VSnS2Se2 (P-6m2), at 6 GPa; r2SCAN+rVV10; DOS at the Fermi level: 0.212 states/eV per atom; spin polarization near the Fermi level: -19.38 %; highest spin moment of any atom: 1.059 μB